{"formula": "shorted KNbO3-based FeCAP (P4mm phase, (001) orientation) with Au(001) electrodes", "case": "16 cation planes thick, ending in NbO2 below and KO above, fcc Au strained to fit the film, abrupt single-domain model, polarized toward the top interface", "xc": "r2SCAN+rVV10", "remark": "not checked against measurements", "through-thickness strain in the middle of the film relative to bulk strained to the same in-plane lattice [%]": 0.8, "avg. out-of-plane polar cation–anion offset (bulk) [Å]": 0.14}
{"formula": "surface step Ru(OH)(ads) → Ru(ads) + OH(ads) on RuAl(110) with mixed Al/Ru termination", "xc": "harmonic transition-state theory on RPBE//rev-vdW-DF2", "log10(k_f/s⁻¹) at 200 °C": 3.7, "log10(k_f/s⁻¹) at 300 °C": 5.1, "log10(k_f/s⁻¹) at 400 °C": 6.1, "log10 of the reverse rate constant in s⁻¹ at 300 °C, per site at unit coverages": 9.4}
{"formula": "anatase TiO2 with 1 Er for Ti and 1 Ta for Ti in 16 formula units", "case": "lowest arrangement found, stress-free, space group P1", "xc": "r2SCAN+rVV10", "remark": "not checked against measurements", "ECoN(Ta)": 6, "largest Ta displacement magnitude u_max from ideal positions [Å]": 0.11, "avg. bond distance for Er [Å]": 2.144, "shortest Er bond length [Å]": 2.102, "ECoN(Er)": 5.9, "largest Er displacement magnitude u_max from ideal positions [Å]": 0.05}
{"formula": "α-Al2O3", "sg": "R-3c", "case": "Ge on Al's site next to Mg on Al's site, charge +1, spin 1/2, about C1 symmetry, nucleus: O with 4 Al at 1.86 to 1.97 Å, 2.45 Å from the atom with the most spin", "xc": "r2SCAN on HSE06 geometries", "remark": "HSE06, which gave the structure, may spread the hole too far", "electric quadrupole interaction constant eQV_zz/h of O-17 [MHz]": 2.43, "Voronoi spin population of the atom [electrons]": 0.085}
{"formula": "otherwise bare AlN(10-10) surface", "case": "reaction B(C2H5)3(g) + NH2* → NH(B(C2H5)2)* + C2H6(g) (exchange with a surface group; the two bonds swap partners) at a surface Al atom, hydrogen attached to an adjacent nitrogen atom, in-plane cell area 1.23 nm²", "xc": "r2SCAN+rVV10", "TS bond length of the new B-N bond [Å]": 1.58, "TS bond length of the new C-H bond [Å]": 1.37, "TS bond length of the scissile B-C bond [Å]": 1.93, "TS bond length of the scissile N-H bond [Å]": 1.36, "lower limit for the imaginary reaction-coordinate frequency of the activated complex [cm-1]": 1376}
{"formula": "a shorted capacitor of polar (Pca21) HfO2 (001) between Pt(111) electrodes", "case": "8 cation planes thick, fcc Pt strained to fit the film, abrupt single-domain model, polarization counted from cubic fluorite", "xc": "PBEsol on r2SCAN+rVV10 geometries", "remark": "not checked against measurements; the electrode is strained by up to 6.2%; an electrode reconstructed", "out-of-plane electric field in the film (negative when opposite to the polarization) [MV/cm]": 3.0}
{"formula": "a single Bi adatom at a close-packed step of Al(100)", "xc": "transition-state theory on r2SCAN+rVV10", "remark": "this method missed its lab check on barriers", "hop frequency per pathway on the terrace at 25 °C [s⁻¹]": 15, "hop frequency per pathway on the terrace at 100 °C [s⁻¹]": 2400, "hop frequency per pathway on the terrace at 250 °C [s⁻¹]": 770000, "hop frequency per pathway on the terrace at 400 °C [s⁻¹]": 1.9e+07}
{"formula": "Si(100)-(2×1) surface made up of H–Si–Si–OH dimers with all OH groups on one side of the row", "case": "band of the bend of OH bonded to Si (mixed with the Si-O stretch of OH bonded to Si; 3 modes per cell) at the reacting site before the step O-H* + HfCl4 → O-HfCl3* + HCl, in-plane cell area of 1.2 nm²", "xc": "r2SCAN+rVV10", "share of the assigned vibration in the band [%]": 70}
{"formula": "hexagonal 2H-WS2 (P63/mmc) with S sites 2.08% occupied by C (7.7×10²⁰ dopants/cm³)", "case": "bulk layered compound, periodic impurities in the neutral charge state, lattice vectors from r2SCAN+rVV10 before doping, SOC off", "xc": "r2SCAN on r2SCAN+rVV10 geometries", "remark": "not checked against measurements; the valence band edge is ill-defined", "calculated ⟨E⟩ − E_v of the impurity band in the bandgap [eV]": 0.39, "calculated onset of the in-gap impurity band (VBM set to zero) [eV]": 0.34, "calculated top of the impurity band in the band gap, measured from the valence band maximum [eV]": 0.48, "filling factor of the impurity band within the energy gap [%]": 0.0, "C contribution to the impurity band in the band gap [%]": 21, "proportion of the impurity-induced gap states on the carbon atom's nearest neighbours [%]": 11}
{"formula": "clean (100) surface of TiN", "case": "surface Ti atom (bonded to 5 N, and to O of the adsorbate; 0.1 Å below the adsorbate-free surface's top heavy atom; one of 3 alike) beside intact adsorbed Si(OEt)4, adsorbed at a surface density of 0.86 × 10¹⁴ per cm²", "xc": "r2SCAN on r2SCAN+rVV10 geometries", "Ti Bader charge (ground state) [e]": 1.89, "Bader charge on Ti in the core-hole state, including the charge of the hole [e]": 1.51, "range (max − min) of Ti 2p3/2 shifts over like atoms in the initial-state approximation [eV]": 0.05}
{"formula": "non-crystalline Ga-Zn oxide of metal composition Ga:Zn = 1:2", "case": "O atom (neighbours Ga at 1.80 Å (which has 4 O), Zn at 1.91 Å (4 O), Zn at 1.92 Å (4 O)), pristine, quenched model 5", "xc": "LAK ΔSCF on r2SCAN geometries", "remark": "not checked against measurements; a learned potential made the glass", "O 1s core-level shift (CLS) from the mean O binding energy in the pristine film [eV]": -0.74}
{"formula": "amorphous In-Ga-Zn oxide (In:Ga:Zn = 1:4:1)", "case": "O atom (bonded to 2 In, 1 Ga and 1 Zn; 3.10 Å from the defect) at interstitial H (charge -1; as a hydroxyl; nearest metals Ga at 2.3 Å, Ga at 2.5 Å, Ga at 2.5 Å, Ga at 2.9 Å and In at 3.3 Å)", "xc": "r2SCAN", "remark": "not checked against measurements; a learned potential made the glass; metals trap two of the electrons, and in HSE06 such forms are almost never as stable as charge +1; includes a lasting rearrangement of the glass; without the cell's charged background, about 0.2 eV higher per unit of positive charge; with the core hole its sign may differ", "initial-state O 1s core-level binding energy shift relative to the O average in the defect-free film [eV]": -0.14, "O 1s BE shift (initial state only, same atom, defective minus pristine) [eV]": 0.24}
{"formula": "non-crystalline In-Zn oxide of metal composition In:Zn = 2:1", "case": "In atom (neighbours O at 2.10, 2.19, 2.21 and 2.28 Å; H at 1.81 Å; nearest metal In at 3.02 Å; 1.81 Å from the defect) at an O vacancy holding two H (charge 0; as two H on metals; the missing O was bonded to 4 In; nearest metals In at 2.1 Å, In at 2.3 Å, In at 2.4 Å, In at 2.8 Å and Zn at 3.7 Å)", "xc": "r2SCAN ΔSCF", "remark": "not checked against measurements; a learned potential made the glass", "In 3d core-level shift (CLS) from the mean In binding energy in the pristine film [eV]": 0.22}
{"formula": "α-cristobalite SiO2(101) with 4.9 single silanols per nm²", "case": "etch step (*O)3SiF + H2O(g) → (*O)2SiF(OH) + *OH (H2O breaking the Si-O back bond; biaxially strained by +2%), 1.70 nm² cell", "xc": "transition-state theory on HSE06-D3(BJ)//r2SCAN+rVV10 with a ωB97M-V cluster correction", "remark": "r2SCAN+rVV10 missed its lab check on barriers; a higher saddle may lie on the way", "log₁₀ of the barrier-crossing rate (s⁻¹ per free site) from the gas phase at 25 °C and 1 Torr": -15.8, "log₁₀ of the barrier-crossing rate (s⁻¹ per free site) from the gas phase at 250 °C and 1 Torr": -8.2, "log₁₀ of the barrier-crossing rate (s⁻¹ per free site) from the gas phase at 600 °C and 1 Torr": -3.9, "log10 of the forward rate constant (s⁻¹) at 25 °C, starting from the adsorbed reactant": -15.5, "log10 of the forward rate constant (s⁻¹) at 250 °C, starting from the adsorbed reactant": -3.5, "log10 of the forward rate constant (s⁻¹) at 600 °C, starting from the adsorbed reactant": 2.8}
{"formula": "amorphous multicomponent oxide with In, Ga and Zn cations in a mole ratio of 2:3:1", "case": "In atom (bonded to 5 O; 3.16 Å from the defect) at an O vacancy holding one H (charge +1; as H on metal; the missing O was bonded to 1 In, 1 Ga and 1 Zn; nearest metals In at 1.7 Å, Zn at 2.1 Å, Ga at 2.4 Å, In at 3.2 Å and In at 3.4 Å)", "xc": "r2SCAN", "remark": "not checked against measurements; a learned potential made the glass; includes a lasting rearrangement of the glass; without the cell's charged background, about 0.2 eV higher per unit of positive charge; with the core hole its sign may differ", "initial-state In 1s core-level binding energy shift relative to the In average in the defect-free film [eV]": 0.00, "In 1s BE shift (initial state only, same atom, defective minus pristine) [eV]": -0.12}
{"formula": "Al2O3/Si(001)", "case": "O atom (bonded to 2 Si at 1.74 to 1.75 Å and 1 Al at 2.05 Å; 3.2 Å from the defect's centre; 0.1 Å into the amorphous Al2O3 from the interface) at an O vacancy (charge +2; 2.8 Å into the amorphous Al2O3 from the interface) in a stack", "xc": "PBEsol ΔSCF on HSE06 geometries", "remark": "atoms' shifts narrowly missed their lab check; one small model of the interface; includes a wider rearrangement of the stack; not converged with the cell's size", "O 1s core-level shift (CLS) referenced to the same atom in the defect-free cell [eV]": 1.34, "contribution of initial-state effects to the oxygen 1s XPS shift compared with the same atom without the defect [eV]": 1.43}
{"formula": "Cl_i in a-InGaZnO4", "case": "at a site where it rests at charge -1 as a chloride ion, with Cl bonded to Zn at 2.63 Å, In at 2.69 Å, Zn at 2.81 Å, In at 2.96 Å, Fermi level at the conduction band minimum, against ½Cl2", "xc": "HSE06", "remark": "a learned potential made the glass; not checked against measurements; one site in one model", "formation energy in charge state -1 [eV]": -0.79}
{"formula": "decomposition of SiH4* to SiH3* + H* over Mo(110) in the presence of coadsorbed cyclopentadienyl (Cp) at 2.3 nm⁻²", "case": "in-plane cell area 1.75 nm²", "xc": "harmonic transition-state theory on r2SCAN+rVV10//rev-vdW-DF2", "remark": "the same calculation in rev-vdW-DF2 missed its lab check on clean surfaces' barriers", "log10 of the reverse rate constant in s⁻¹ at 300 °C, per site at unit coverages": 8.7, "log₁₀ of the reaction probability per gas-surface collision at 300 °C, without blocking by the layer": 0.0}
{"formula": "free-standing ZrO2 slab (parent phase: polar orthorhombic Pca21, orientation: (010), cation layers: 6)", "case": "polar c axis, coverage of 2 H2O per 27 Å² on each face", "xc": "r2SCAN+rVV10", "remark": "this method missed its lab check; the bare film is only metastable", "E_ads per H2O on the clean slab (negative if exothermic) [eV]": -1.856}
{"formula": "diamond (C)", "case": "substitutional Sn atom adjacent to a substitutional Mg atom, charge +2, spin 1, about C3v symmetry, nucleus: C with 4 C at 1.52 to 1.55 Å, 2.37 Å from the atom with the most spin, mean of 6 alike", "xc": "HSE06", "remark": "probably depends on the cell's size", "smallest-magnitude principal component of the carbon-13 HFC tensor [MHz]": 2.71, "A(¹³C) principal value (second largest in magnitude) [MHz]": 2.88, "¹³C hyperfine principal value A_zz (largest in magnitude) [MHz]": 7.92, "part of the ¹³C hyperfine constant a_iso due to core-electron spin polarization [MHz]": -1.76}
{"formula": "Ta4N3", "sg": "I4/mmm", "case": "interstitial F, most stable configuration, F chemical potential from HF (reactant) and H2 (product)", "xc": "PBEsol on rescaled r2SCAN geometries", "remark": "not checked against measurements", "heat of solution without zero-point correction [eV]": 2.84, "solution energy E_sol with r²SCAN ZPE [eV]": 2.78}
{"formula": "second intermediate in Ti–O bond cleavage of Ti(OH)3-OTi(OH)3 (TiO2 cluster model) by H3PO4 in water", "case": "no further explicit waters, etchant at 1 mol/L, a path on which the metal first binds the new group; at this point: with the bond whole and a new group other than water on the metal", "xc": "ωB97M-V/SMD//B3LYP-D4", "Ti(central)–O(leaving) Wiberg index": 0.94, "net atomic charge of the titanium centre from intrinsic atomic orbitals [e]": 1.47, "q_IAO(leaving O) [e]": -0.69}
{"formula": "diffusion of magnesium in bulk iridium", "xc": "PBEsol", "remark": "the same calculation in r2SCAN missed its lab check", "overall diffusion activation energy (migration plus any defect formation) [eV]": 4.59}
{"formula": "a-Al2O3/β-Ga2O3(-201)", "case": "Al atom (bonded to 6 O at 1.91 to 2.14 Å; 3.5 Å from the defect's centre; 4.6 Å into the amorphous Al2O3 from the other interface) at interstitial H (charge +1; 4.5 Å into the amorphous Al2O3 from the interface) in a stack", "xc": "PBEsol ΔSCF on HSE06 geometries", "remark": "atoms' shifts narrowly missed their lab check; one small model of the interface; the glass has partly ordered; includes a wider rearrangement of the stack; the frozen core made Al's shifts 12% off in test molecules", "Al 2p binding energy shift relative to the average inside the defect-free amorphous Al2O3 [eV]": 0.44, "initial-state term of the Al 2p XPS chemical shift, measured from the mean peak position within the amorphous Al2O3 layer of the model without the defect [eV]": 0.59, "final-state relaxation component of the aluminum 2p photoemission shift from the average line inside the amorphous Al2O3 before the defect is introduced [eV]": -0.15}
{"formula": "tetragonal (P42/nmc) phase of ZrO2 doped with La on 12.5% of cation sites, with 3.12% of the O sites vacant for charge compensation", "case": "polar-phase (111) in-plane lattice, ε_∥ = 0%, this phase in its lowest-energy epitaxial orientation, single quasirandom Zr28La4O62 supercell", "xc": "r2SCAN", "remark": "the same calculation in r2SCAN+rVV10 missed its lab check; the polar phase is strongly distorted", "relative energy with respect to the ferroelectric Pca2_1 film [meV per formula unit]": -23.5}
{"formula": "zinc blende InP", "case": "In-site Re, charge 0, atom: In with 4 P at 2.56 to 2.61 Å, 4.1 Å from the defect", "xc": "r2SCAN ΔSCF", "remark": "such values missed their lab check, which had only other elements; one k-point can split like atoms by about 0.3 eV", "In 3d core-level binding energy shift from the defect-free crystal [eV]": -0.13, "In 3d initial-state CLS vs. defect-free bulk [eV]": -0.03, "final-state relaxation contribution to the In 3d BE shift from the perfect-lattice value [eV]": -0.10}
{"formula": "ZrHfO4", "sg": "Pc", "case": "Hf-site Y adjacent to Zr-site Al, polar orthorhombic, layer-by-layer Hf/Zr ordering on (001), defect charge 0", "xc": "r2SCAN", "remark": "such values missed their lab check", "initial-state O 1s core-level shift ΔE_B with respect to the perfect crystal for the atom at 1.3 Å from the defect centre [eV]": -0.50, "initial-state O 1s core-level shift ΔE_B with respect to the perfect crystal for the atom at 1.4 Å from the defect centre [eV]": 2.48, "initial-state O 1s core-level shift ΔE_B with respect to the perfect crystal for the atom at 2.0 Å from the defect centre [eV]": 2.53, "initial-state O 1s core-level binding energy shift relative to pristine bulk for an atom 2.7 Å from the defect center (3rd highest value among 3 inequivalent site types at that distance) [eV]": -0.30, "O 1s BE shift vs. defect-free bulk in the initial-state approximation (single atom 2.7 Å from the defect centre, 2nd highest in value of 3 environments at this distance) [eV]": -0.20, "O 1s binding energy shift from the defect-free crystal in the initial-state approximation, for one atom 2.7 Å from the defect centre (highest value of 3 site types at this distance) [eV]": -0.03}
{"formula": "AlIr", "sg": "Pm-3m", "case": "vacancy-mediated Pt diffusion, occupying the Al lattice site, associated with a missing Al atom", "xc": "optB86b-vdW on r2SCAN geometries", "remark": "not checked against measurements; may not be converged with the cell's size", "E_b(solute–vacancy), with E_b > 0 for attraction [eV]": -0.28}
{"formula": "clean Pd(111)", "case": "ordered monolayer of the phosphonic acid C8H19O3P (R-PO(OH)2 → RPO3H* + ½ H2, R = octyl)", "xc": "rev-vdW-DF2", "remark": "not checked against measurements; r2SCAN+rVV10's magnetism here may be an artefact; a small difference, which magnifies errors; at one density or more, without spin, though the layer may be magnetic", "reaction energy ΔE_r per molecule inserted into the monolayer (from 3.81 to 4.36 molecules/nm², negative if downhill) [eV]": -1.0}
{"formula": "SiC", "sg": "P63mc", "case": "N_Si at a 90° Si-core Shockley partial on the (0001) basal plane, 4H polytype, Burgers vector 1/3⟨1-100⟩, line along ⟨11-20⟩, glide plane (0001), core structure: glide set, with the single-period reconstruction, one defect per 12.3 Å of line", "xc": "HSE06 on r2SCAN geometries", "remark": "not checked against measurements", "thermodynamically stable defect charge state at the core, midgap Fermi level [e]": 0.00, "stable q (bulk site, E_F − E_V = E_g/2) [e]": 1, "ε(+1/0) − E_VBM,bulk at the core [eV]": 1.12, "ε(0/-1) − E_VBM,bulk at the core [eV]": 1.84, "+1/0 charge-state transition energy in the bulk crystal, away from the dislocation, referenced to the bulk valence band edge [eV]": 1.83, "0/-1 charge-state transition energy in the bulk crystal, away from the dislocation, referenced to the bulk valence band edge [eV]": 2.13}
{"formula": "O diffusion along the Σ27 (115)[1-10] symmetric tilt grain boundary in fcc Cu", "xc": "PBEsol", "remark": "the same calculation in r2SCAN missed its lab check", "ΔE for moving the solute from its most stable bulk Cu site to the segregation site (negative = downhill) [eV]": -0.80}
{"formula": "Ge vacancy near the interface of pseudomorphic Si on Si0.75Ge0.25(001)", "case": "2.1 Å from the interface 1 plane, in Si0.75Ge0.25, coordinated to 4 Si", "xc": "HISS", "remark": "one site in one model; a nearby site is lower; a lower state of another sort isn't counted; the same calculation in HSE06 missed its lab check", "E_t − E_v (+1/0), Si0.75Ge0.25 [eV]": 0.32, "E_t − E_v (0/-1), Si0.75Ge0.25 [eV]": 0.61, "E_t − E_v (-1/-2), Si0.75Ge0.25 [eV]": 0.98}